| Crystal | Case | Theory | Remark | Result |
|---|---|---|---|---|
| gaseous Sn(vinyl) | name: vinyltin | binary-encounter-Bethe (BEB) theory on Hartree-Fock orbitals with an ωB97M-V threshold | not checked against measurements | peak total electron-impact ionization cross section 9.99 Å²; electron energy at the peak of the ionization cross section 56 eV |
| gaseous ClCN | name: cyanogen chloride | binary-encounter-Bethe (BEB) theory on Hartree-Fock orbitals with an ωB97M-V threshold | - | peak total electron-impact ionization cross section 5.75 Å² |
| gaseous CFBrI2 | name: bromofluorodiiodomethane | binary-encounter-Bethe (BEB) theory on Hartree-Fock orbitals with an ωB97M-V threshold | not checked against measurements | peak total electron-impact ionization cross section 15.8 Å²; electron energy at the peak of the ionization cross section 64 eV |
| gaseous Zr(MeCp)2Me(OMe) | name: methoxo(methyl)bis(methylcyclopentadienyl)zirconium | binary-encounter-Bethe (BEB) theory on Hartree-Fock orbitals with an ωB97M-V threshold | not checked against measurements; Hartree-Fock's electronic state may differ from DFT's | peak total electron-impact ionization cross section 38.0 Å²; electron energy at the peak of the ionization cross section 75 eV |
| gaseous GeCl2(OH)2 | name: dichlorodihydroxygermane | binary-encounter-Bethe (BEB) theory on Hartree-Fock orbitals with an ωB97M-V threshold | not checked against measurements | peak total electron-impact ionization cross section 11.5 Å²; electron energy at the peak of the ionization cross section 81 eV |
| gaseous Mo(EtCp)H2 | name: (ethylcyclopentadienyl)dihydridomolybdenum | binary-encounter-Bethe (BEB) theory on Hartree-Fock orbitals with an ωB97M-V threshold | not checked against measurements; Hartree-Fock's electronic state may differ from DFT's | peak total electron-impact ionization cross section 21.3 Å²; electron energy at the peak of the ionization cross section 72 eV |
| gaseous Si2F6 | name: hexafluorodisilane | binary-encounter-Bethe (BEB) theory on Hartree-Fock orbitals with an ωB97M-V threshold | - | peak total electron-impact ionization cross section 9.29 Å² |
| gaseous AlMeF2 | name: difluoro(methyl)aluminium | binary-encounter-Bethe (BEB) theory on Hartree-Fock orbitals with an ωB97M-V threshold | not checked against measurements | peak total electron-impact ionization cross section 6.87 Å²; electron energy at the peak of the ionization cross section 92 eV |
| gaseous FeF2(CO)3 | name: tricarbonyldifluoroiron | binary-encounter-Bethe (BEB) theory on Hartree-Fock orbitals with an ωB97M-V threshold | not checked against measurements; Hartree-Fock's electronic state may differ from DFT's | peak total electron-impact ionization cross section 12.1 Å²; electron energy at the peak of the ionization cross section 113 eV |
| gaseous TeEtF | name: ethylfluorotellurium | binary-encounter-Bethe (BEB) theory on Hartree-Fock orbitals with an ωB97M-V threshold | not checked against measurements | peak total electron-impact ionization cross section 10.9 Å²; electron energy at the peak of the ionization cross section 72 eV |
| gaseous PI3 | name: phosphorus triiodide | binary-encounter-Bethe (BEB) theory on Hartree-Fock orbitals with an ωB97M-V threshold | not checked against measurements | peak total electron-impact ionization cross section 18.8 Å²; electron energy at the peak of the ionization cross section 54 eV |
| gaseous HfF(NMe2) | name: (dimethylamido)fluorohafnium | binary-encounter-Bethe (BEB) theory on Hartree-Fock orbitals with an ωB97M-V threshold | not checked against measurements; Hartree-Fock's electronic state may differ from DFT's | peak total electron-impact ionization cross section 13.2 Å²; electron energy at the peak of the ionization cross section 72 eV |
| gaseous Ir(CO)(NO) | name: carbonyl(nitrosyl)iridium | binary-encounter-Bethe (BEB) theory on Hartree-Fock orbitals with an ωB97M-V threshold | not checked against measurements; its ionization threshold is unsure; Hartree-Fock's electronic state may differ from DFT's | peak total electron-impact ionization cross section 11.4 Å²; electron energy at the peak of the ionization cross section 85 eV |
| gaseous tmeda | name: tetramethylethylenediamine | binary-encounter-Bethe (BEB) theory on Hartree-Fock orbitals with an ωB97M-V threshold | - | peak total electron-impact ionization cross section 20.6 Å² |
| gaseous SnMe3(iPr) | name: isopropyltrimethyltin | binary-encounter-Bethe (BEB) theory on Hartree-Fock orbitals with an ωB97M-V threshold | not checked against measurements | peak total electron-impact ionization cross section 21.1 Å²; electron energy at the peak of the ionization cross section 70 eV |
| gaseous MnOBr | name: bromooxomanganese | binary-encounter-Bethe (BEB) theory on Hartree-Fock orbitals with an ωB97M-V threshold | not checked against measurements; its ionization threshold is unsure; Hartree-Fock's electronic state may differ from DFT's; spin-contaminated | peak total electron-impact ionization cross section 8.26 Å²; electron energy at the peak of the ionization cross section 74 eV |